Calculated properties

formula  space group  case  functional  remark  result  experiment
PtMn₈  I4/mmm  -  hybrid DFT (HSE06)  -  density of electronic states g(E) within roughly 0.2 eV on either side of the Fermi level 0.778 states/eV per atom  -
MoTaNb₂W₄  C2/m  -  AM05  -  density of electronic states g(E) within roughly 0.2 eV on either side of the Fermi level 0.486 states/eV per atom  -
Ir₂Co₃PtAl₂  Pmmm  (001)-plane biaxial strain: -1%  DFT (PBEsol)  -  density of electronic states g(E) within roughly 0.2 eV on either side of the Fermi level 1.153 states/eV per atom; spin polarisation in the vicinity of the Fermi level -28.91 %; largest local magnetic moment (spin contribution) 1.487 μB; energy difference ΔE with respect to the unstrained lattice 1.967 meV per atom; mean in-plane stress σ∥ (positive = tensile) -2.707 GPa  -
WCu₇  Fm-3m  -  HSE12s  -  density of electronic states g(E) within roughly 0.2 eV on either side of the Fermi level 0.775 states/eV per atom  -
Rh₅Al₃  Cmmm  (010)-plane biaxial strain: +2%  hybrid DFT (HSE06)  -  density of electronic states g(E) within roughly 0.2 eV on either side of the Fermi level 0.339 states/eV per atom; energy difference ΔE with respect to the unstrained lattice 12.54 meV per atom; mean in-plane stress σ∥ (positive = tensile) 7.072 GPa  -
ZrCuSi  P6₃/mmc  -  LDA (VWN)  -  density of electronic states g(E) within roughly 0.2 eV on either side of the Fermi level 0.487 states/eV per atom  -
Sc₂HfTiRu₂Co₂  P4mm  -  DFT (PBEsol)  -  density of electronic states g(E) within roughly 0.2 eV on either side of the Fermi level 0.407 states/eV per atom; largest local magnetic moment (spin contribution) 0.000 μB  -
HfW₃C₂N₂  R-3m  in the HfTi₃C₂N₂ lattice  DFT-LDA  -  density of electronic states g(E) within roughly 0.2 eV on either side of the Fermi level 0.535 states/eV per atom  -
W₂FeB₂  P4/mbm  -  OFR2  -  density of electronic states g(E) within roughly 0.2 eV on either side of the Fermi level 0.433 states/eV per atom; spin polarisation in the vicinity of the Fermi level -29.49 %; largest local magnetic moment (spin contribution) 1.680 μB  -
SnBiAs₂  R3m  -  r2SCAN+rVV10  -  density of electronic states g(E) within roughly 0.2 eV on either side of the Fermi level 0.465 states/eV per atom; mean Fermi velocity ⟨vF⟩ 6.464 10⁵ m/s  -
YCoF₆  R-3  in the InCoF₆ lattice  DFT (PBEsol)  doubtful: the average over energy may be far from the value at the Fermi level itself, and can even change the other way  density of electronic states g(E) within roughly 0.2 eV on either side of the Fermi level 0.857 states/eV per atom  -
TiVAs  P-62m  on the lattice of TiCrAs  DFT (PBEsol)  -  density of electronic states g(E) within roughly 0.2 eV on either side of the Fermi level 1.126 states/eV per atom; spin polarisation in the vicinity of the Fermi level -23.54 %; largest local magnetic moment (spin contribution) 0.529 μB  -
CdScRhPt  F-43m  -  DFT-LDA  -  density of electronic states g(E) within roughly 0.2 eV on either side of the Fermi level 0.549 states/eV per atom; mean Fermi velocity ⟨vF⟩ 3.852 10⁵ m/s  -
NiW  Pm-3m  -  DFT-LDA  -  density of electronic states g(E) within roughly 0.2 eV on either side of the Fermi level 1.394 states/eV per atom; mean Fermi velocity ⟨vF⟩ 3.334 10⁵ m/s  -
ScIr₂Al  Fm-3m  -  DFT (PBEsol)  -  density of electronic states g(E) within roughly 0.2 eV on either side of the Fermi level 0.071 states/eV per atom; Voigt–Reuss–Hill shear modulus 115.9 GPa; Hill Young's modulus EH 294.6 GPa; elastic stiffness c11 357.2 GPa; elastic stiffness c12 142.2 GPa; elastic stiffness c44 121.9 GPa  -
VFe  P4/nmm  -  MS2  doubtful  density of electronic states g(E) within roughly 0.2 eV on either side of the Fermi level 0.559 states/eV per atom; mean Fermi velocity ⟨vF⟩ 3.899 10⁵ m/s; spin polarisation in the vicinity of the Fermi level -2.29 %; largest local magnetic moment (spin contribution) 2.126 μB  VFe (Pm-3m): ordered moment = 0.9 μB (for Fe, ordered alloy, sublattice average, slight atomic disorder, neutron diffraction)
Au₂CuSn  Fm-3m  -  rev-vdW-DF2  -  density of electronic states g(E) within roughly 0.2 eV on either side of the Fermi level 0.266 states/eV per atom; mean Fermi velocity ⟨vF⟩ 8.833 10⁵ m/s  -
Cs₃RbK₂As₂  P3m1  in the Cs₃RbK₂Sb₂ lattice  DFT (PBEsol)  -  density of electronic states g(E) within roughly 0.2 eV on either side of the Fermi level 0.787 states/eV per atom  -
silver  -  (110)-plane biaxial strain: -1.5%  MS-B86bl  -  density of electronic states g(E) within roughly 0.2 eV on either side of the Fermi level 0.260 states/eV per atom; mean Fermi velocity ⟨vF⟩ 14.38 10⁵ m/s; mean in-plane stress σ∥ (positive = tensile) -2.641 GPa  -
Ti₂Mo₂CN  Imm2  (100)-plane biaxial strain: -4.5%  DFT (r2SCAN)  -  density of electronic states g(E) within roughly 0.2 eV on either side of the Fermi level 0.676 states/eV per atom; energy difference ΔE with respect to the unstrained lattice 47.13 meV per atom; mean in-plane stress σ∥ (positive = tensile) -15.57 GPa  -
MoIrAu  P2₁/m  -  DFT (r2SCAN)  -  density of electronic states g(E) within roughly 0.2 eV on either side of the Fermi level 0.594 states/eV per atom; Voigt–Reuss–Hill shear modulus 83.46 GPa; Hill Young's modulus EH 227.0 GPa; Poisson's ratio νH in the Hill approximation 0.360; polycrystalline longitudinal elastic wave velocity vl 4.686 km/s; S-wave velocity of the polycrystalline material 2.193 km/s  -
titanium ditelluride  Cmce  -  r2SCAN+rVV10  -  density of electronic states g(E) within roughly 0.2 eV on either side of the Fermi level 0.426 states/eV per atom  -
Mo₃Ru₃AgAl  Pmm2  +4.5% shear deformation between [010] and [001]  DFT (PBEsol)  -  density of electronic states g(E) within roughly 0.2 eV on either side of the Fermi level 0.947 states/eV per atom; energy difference ΔE with respect to the unstrained lattice 4.398 meV per atom; τ 2.120 GPa  -
La₂TaPt₄Si₃  P-4m2  -  optB88-vdW  -  density of electronic states g(E) within roughly 0.2 eV on either side of the Fermi level 0.610 states/eV per atom  -